Computed values

I4/mcm W5Si3(101) on P3121 AlPO4(10-10)
functional: r2SCAN+rVV10
remark: this method failed a lab check: work of separation
work of separation W_sep: 0.63 J/m2

P63/mmc Er(10-11) on Pnnm Zr2Se(010)
functional: r2SCAN+rVV10
work of separation W_sep: 2.71 J/m2
shortest interatomic distance across the interface: 2.89 Å
work function of Er minus that of Zr₂Se: -0.48 eV

film of Bi (011̄2) [R3̄m] on SiO₂ (101) [I4̄2d]
functional: r2SCAN+rVV10
remark: this method failed a lab check: work of separation
work of separation W_sep: 0.19 J/m2

film of 6H SiC (0001)B on Hf₂N₂S (0001) [P3̄m1]
functional: r2SCAN+rVV10
work of separation W_sep: 1.42 J/m2
shortest interatomic distance across the interface: 1.75 Å
dipole potential step across the interface: 0.67 eV

film of NbAs (001) [I4₁md] on Ni₃C (101̄4) [R3̄c]
functional: r2SCAN+rVV10
remark: the work of separation and contact potential missed their lab checks
work of separation W_sep: 2.90 J/m2
work function of NbAs minus that of Ni₃C: -0.35 eV

film of NbAs (001) [I4₁md] on ZnSnO₃ (112̄0) [R3c]
functional: r2SCAN+rVV10
remark: this method failed a lab check: work of separation
work of separation W_sep: 1.91 J/m2

Pt(111) on SiO2(111) (α-cristobalite structure)
functional: r2SCAN+rVV10
remark: this method failed a lab check: a work of adhesion's change between two substrates
work of separation W_sep: 0.31 J/m2
Wad (capped at 2γ_metal): 0.31 J/m2

Mo₂C (101) with a Sr (001) overlayer
functional: r2SCAN+rVV10
work of separation W_sep: 1.85 J/m2
Wad (capped at 2γ_metal): 0.84 J/m2
Young's contact angle: 0 °

film of TaN (101̄0) [P6̄2m] on Bi₂GeO₅ (110) [Cmc2₁]
functional: r2SCAN+rVV10
remark: this method failed a lab check: work of separation
work of separation W_sep: 3.04 J/m2

film of NbAs (001) [I4₁md] on NiSi (001) [Pnma]
functional: r2SCAN+rVV10
remark: the work of separation and contact potential missed their lab checks
work of separation W_sep: 2.31 J/m2
work function of NbAs minus that of NiSi: -0.16 eV

film of Pb₂ZrTiO₆ (110) [I4mm] [perovskite (100)] on InGaP₂ (001) [P4̄m2] [zincblende (100)]
functional: r2SCAN+rVV10
work of separation W_sep: 1.13 J/m2
dipole potential step across the interface: -0.81 eV

film of NaErS₂ (0001) [R3̄m] on ZnS (0001)A [P6₃mc] [4H polytype]
functional: r2SCAN+rVV10
work of separation W_sep: 0.90 J/m2
shortest interatomic distance across the interface: 2.46 Å
dipole potential step across the interface: -3.05 eV

P-43m Cu3TaSe4(100) on I4mm Pb2ZrTiO6(110) [perovskite (100)]
functional: r2SCAN+rVV10
work of separation W_sep: 0.68 J/m2
dipole potential step across the interface: 0.26 eV

film of Cr₂AlC (0001) [P6₃/mmc] on FePt (100) [P4/mmm]
functional: r2SCAN+rVV10
work of separation W_sep: 4.94 J/m2

film of ThN (110) [Fm3̄m] on Cu₂O (110) [Pn3̄m]
functional: r2SCAN+rVV10
remark: this method failed a lab check: work of separation
work of separation W_sep: 4.41 J/m2

film of Al₆Ge₅ (101̄1) [R3̄c] on CaPtF₆ (011̄2) [R3̄]
functional: r2SCAN+rVV10
work of separation W_sep: 3.19 J/m2
dipole potential step across the interface: -1.07 eV

film of CuSe₂ (010) [Pnnm] on Al₆Ge₅ (101̄1) [R3̄c]
functional: r2SCAN+rVV10
remark: this method failed a lab check: work of separation
work of separation W_sep: 1.75 J/m2

film of InSe (0001) [R3m] on C (110) [Fd3̄m]
functional: r2SCAN+rVV10
work of separation W_sep: 0.34 J/m2
dipole potential step across the interface: 0.04 eV

Os(0001) on TiO2(100) (rutile structure)
functional: r2SCAN+rVV10
remark: this method failed a lab check: a work of adhesion's change between two substrates
work of separation W_sep: 1.30 J/m2
Wad (capped at 2γ_metal): 1.30 J/m2
Young's contact angle: 130 °

P-3m1 Cs2PtC2(11-20) on I-42d SiO2(110)
functional: r2SCAN+rVV10
work of separation W_sep: 0.98 J/m2
dipole potential step across the interface: -1.49 eV

film of ThGe (100) [Fm3̄m] on Ag₂O (100) [Pn3̄m]
functional: r2SCAN+rVV10
remark: this method failed a lab check: work of separation
work of separation W_sep: 2.96 J/m2

film of ThTe (111) [Pm3̄m] on Al₂O₃ (0001) [R3̄c]
functional: r2SCAN+rVV10
remark: this method failed a lab check: work of separation
work of separation W_sep: 1.65 J/m2

rutile-structured TiO₂ (110) with an Al₃Sc (111) overlayer
functional: r2SCAN+rVV10
remark: this method failed its lab check
work of separation W_sep: 1.62 J/m2
Wad (capped at 2γ_metal): 1.62 J/m2
Young's contact angle: 86 °

Bi(0001) on C(0001) (graphite structure)
functional: r2SCAN+rVV10
remark: this method failed its lab check
work of separation W_sep: 0.28 J/m2
Wad (capped at 2γ_metal): 0.28 J/m2
lab value: Bi on C (graphite): work of adhesion = 0.095 J/m² (liquid metal, contact angle)

film of RuO₂ (100) [P4₂/mnm] on Co₂FeAl (110) [Fm3̄m]
functional: r2SCAN+rVV10
work of separation W_sep: 3.35 J/m2

rutile-structured TiO₂ (100) with a Bi (0001) overlayer
functional: r2SCAN+rVV10
remark: this method failed a lab check: a work of adhesion's change between two substrates
work of separation W_sep: 0.31 J/m2
Wad (capped at 2γ_metal): 0.31 J/m2
Young's contact angle: 90 °

AlPO₄ (101̄2) with an In (101) overlayer
functional: r2SCAN+rVV10
remark: this method failed a lab check: a work of adhesion's change between two substrates
work of separation W_sep: 0.25 J/m2
Wad (capped at 2γ_metal): 0.25 J/m2

film of TaRuSb (110) [F4̄3m] on Cu₂O (110) [Pn3̄m]
functional: r2SCAN+rVV10
work of separation W_sep: 2.28 J/m2
dipole potential step across the interface: 0.63 eV

film of Ni₃Sn₄ (100) [C2/m] on Sr₂Ge (001) [Pnma]
functional: r2SCAN+rVV10
remark: this method failed a lab check: work of separation
work of separation W_sep: 1.35 J/m2

film of Nb₄O₅ (201) [P4₂/nmc] on MgF₂ (110) [P4₂/mnm]
functional: r2SCAN+rVV10
remark: this method failed a lab check: work of separation
work of separation W_sep: 0.78 J/m2

rutile-structured TiO₂ (100) with a Pb (001) overlayer
functional: r2SCAN+rVV10
remark: this method failed a lab check: a work of adhesion's change between two substrates
work of separation W_sep: 0.46 J/m2
Wad (capped at 2γ_metal): 0.46 J/m2
Young's contact angle: 91 °

film of AgScSe₂ (101̄2) [P3̄m1] on CuBSe₂ (110) [I4̄2d]
functional: r2SCAN+rVV10
work of separation W_sep: 0.57 J/m2